First-principles data

La2Mg6Si3 (P31m, #157), neutral magnesium vacancy (7-fold site), 66-atom supercell, elemental reference states by AM05 (remark: doubtful: it includes the strain energy of another functional's geometry) => ΔE_f 1.61 eV
AuSr2Ge3 (Fmmm, #69), neutral strontium vacancy (next to 4 Au and 8 Ge), 24-atom supercell, elemental reference states by PET-OMat-S (machine-learned potential) => ΔE_f 2.53 eV
ScRhGa5 (P4/mmm), neutral Rh vacancy, 28-atom cell, from the pure elements by DFT (PBEsol) => ΔE_f 2.16 eV
Mn3Ir4Ga (Pmmm), neutral Ir vacancy (next to 4 Ga, 4 Ir and 4 Mn), 32-atom cell, from the pure elements by DFT (PBEsol) (remark: doubtful) => ΔE_f 1.75 eV
Ga6InP3Sb4 (Cm, #8), neutral indium self-interstitial, 42-atom supercell, elemental reference states by optPBE-vdW (remark: doubtful: it includes the strain energy of another functional's geometry) => ΔE_f 1.93 eV
La2Ca3 (R-3m, #166), neutral calcium self-interstitial, calcium-rich, 35 atoms/cell by DFT-LDA (remark: doubtful: it includes the strain energy of another functional's geometry) => ΔE_f 1.15 eV
AgPt9Fe2 (P4/mmm, #123), neutral platinum vacancy (site 1 of 4), 48-atom supercell, elemental reference states by DFT (PBEsol) => ΔE_f 1.17 eV
Ti4SiC2Sb (P-6m2, #187), neutral antisite titanium on the antimony sublattice, 32-atom supercell, elemental reference states by HSE06 hybrid DFT (remark: doubtful: it includes the strain energy of another functional's geometry) => ΔE_f 0.19 eV
Hg2Cd3Se5 (Cm, #8), neutral selenium vacancy (site 3 of 3), 30-atom supercell, elemental reference states by PET-OMAD-S (machine-learned potential) => ΔE_f 1.91 eV
AlNiCo2 (I-4m2, #119), neutral antisite aluminum on the cobalt sublattice (site 1 of 2), 32-atom supercell, elemental reference states by HSE06 hybrid DFT (remark: doubtful: it includes the strain energy of another functional's geometry) => ΔE_f 0.02 eV
Mo3WS4Te4 (Pmm2, #25), neutral tellurium vacancy (next to 3 Mo), 24-atom supercell, elemental reference states by rVV10 => ΔE_f 2.46 eV
GaIn5P4Sb2 (Cm, #8), neutral antimony self-interstitial, 36-atom supercell, elemental reference states by r2SCAN meta-GGA => ΔE_f 2.46 eV